Computed values

crystal, system, functional, remark, bond dissociation energy (BDE) at 0 K [eV]
unimolecular decomposition of WF3(g) to WF2(g) and F(g), -, r2SCAN-D4//ωB97X-D3(BJ), not checked against measurements; a ground state's spin is unsure, 5.75
gas-phase dissociation SeMe(SiH3) → SeMe + SiH3, -, r2SCAN-D4//ωB97X-D3(BJ), not checked against measurements, 2.99
reaction AsCl(g) → As(g) + Cl(g), -, CCSD(T)//ωB97X-D3(BJ), not checked against measurements, 2.98
gas-phase dissociation Me2NNH2 → (CH3)2NNH + H, "parent molecule: 1,1-dimethylhydrazine", CCSD(T)//ωB97X-D3(BJ), not checked against measurements, 3.42
gas-phase dissociation AsMe3 → AsMe2 + CH3, -, PBE0-D3(BJ)//ωB97X-D3(BJ), not checked against measurements, 2.69
unimolecular decomposition of MnH(CO)3(g) to Mn(CO)3(g) and H(g), -, r2SCAN-D4//ωB97X-D3(BJ), not checked against measurements; a ground state's spin is unsure, 2.46
gas-phase dissociation Hf(NMe2)(OH)3 → Hf(OH)3 + NMe2, -, PBE0-D3(BJ)//ωB97X-D3(BJ), not checked against measurements, 3.81
unimolecular decomposition of MoH(CO)5(g) to Mo(CO)5(g) and H(g), -, PBE0-D3(BJ)//ωB97X-D3(BJ), not checked against measurements, 1.49
the gas-phase dissociation GaH(NH3) → GaH + NH3, -, r2SCAN-D4//ωB97X-D3(BJ), not checked against measurements, 0.46
the gas-phase dissociation BClI2 → BClI + I, -, PBE0-D3(BJ)//ωB97X-D3(BJ), not checked against measurements, 3.37
unimolecular decomposition of SiH(NH2)(g) to Si(NH2)(g) and H(g), -, ωB97M-V//ωB97X-D3(BJ), not checked against measurements, 3.24
unimolecular decomposition of CH3CF2(g) to CH3CF(g) and F(g), "parent molecule: 1,1-difluoroethyl radical", CCSD(T)//ωB97X-D3(BJ), not checked against measurements, 4.59
unimolecular decomposition of TeO2Br(g) to TeOBr(g) and O(g), -, PBE0-D3(BJ)//ωB97X-D3(BJ), not checked against measurements, 2.37
gas-phase dissociation GaMe(Me-amd) → Ga(Me-amd) + CH3, "Me-amd: N,N'-dimethylacetamidinato", B2GP-PLYP-D3(BJ)//ωB97X-D3(BJ), not checked against measurements, 1.26
unimolecular decomposition of CHFBr(g) to CHF(g) and Br(g), -, B2GP-PLYP-D3(BJ)//ωB97X-D3(BJ), not checked against measurements, 2.81
gas-phase dissociation nPrCHO → CH2CHO + C2H5, parent molecule: butanal, r2SCAN-D4//ωB97X-D3(BJ), not checked against measurements, 3.06
the gas-phase dissociation AsOBr → AsBr + O, -, ωB97M-V//ωB97X-D3(BJ), not checked against measurements, 5.05
gas-phase dissociation B(vinyl) → B + C2H3, -, CCSD(T)//ωB97X-D3(BJ), not checked against measurements, 4.21
unimolecular decomposition of CF3CH2I(g) to CF3CH2(g) and I(g), "parent molecule: 1,1,1-trifluoro-2-iodoethane", r2SCAN-D4//ωB97X-D3(BJ), not checked against measurements, 2.15
gas-phase dissociation Me2O → CH2OMe + H, parent molecule: dimethyl ether, CCSD(T)//ωB97X-D3(BJ), not checked against measurements, 4.08
gas-phase Se(CF3)Cl fragmentation yielding SeCl and CF3, -, B2GP-PLYP-D3(BJ)//ωB97X-D3(BJ), not checked against measurements, 2.42
gas-phase dissociation MoCp(OMe)2 → MoCp(OMe) + OCH3, -, B2GP-PLYP-D3(BJ)//ωB97X-D3(BJ), not checked against measurements, 3.23
unimolecular decomposition of FeH2(CO)(g) to FeH(CO)(g) and H(g), -, ωB97M-V//ωB97X-D3(BJ), not checked against measurements; a ground state's spin is unsure, 1.96
gas-phase dissociation GeF4(OMe2) → GeF3(OMe2) + F, -, B2GP-PLYP-D3(BJ)//ωB97X-D3(BJ), not checked against measurements, 5.26
gas-phase dissociation GeMe3Cl → GeMe2Cl + CH3, -, r2SCAN-D4//ωB97X-D3(BJ), not checked against measurements, 3.13
the gas-phase dissociation Sn(vinyl) → Sn + C2H3, -, B2GP-PLYP-D3(BJ)//ωB97X-D3(BJ), not checked against measurements; an atom's spin-orbit lowering may be too small, 2.69
unimolecular decomposition of FeO(OH)(g) to Fe(OH)(g) and O(g), -, CCSD(T)//ωB97X-D3(BJ), not checked against measurements; some of this molecule's thresholds have a large triples correction; a ground state's spin is unsure, 4.71
gas-phase Mo(C2H4)(CO) fragmentation yielding Mo(C2H4) and CO, -, B2GP-PLYP-D3(BJ)//ωB97X-D3(BJ), not checked against measurements; a ground state's spin is unsure, 1.23
gas-phase dissociation Ru(allyl)(CO) → Ru(allyl) + CO, -, CCSD(T)//ωB97X-D3(BJ), not checked against measurements; some of this molecule's thresholds have a large triples correction, 2.11
the gas-phase dissociation IrMeF → IrMe + F, -, CCSD(T)//ωB97X-D3(BJ), not checked against measurements; a ground state's spin is unsure, 4.06
the gas-phase dissociation RuBr → Ru + Br, -, CCSD(T)//ωB97X-D3(BJ), not checked against measurements; an atom's spin-orbit lowering may be too small, 3.18
unimolecular decomposition of AlCl(NCO)(g) to Al(NCO)(g) and Cl(g), -, CCSD(T)//ωB97X-D3(BJ), not checked against measurements, 3.01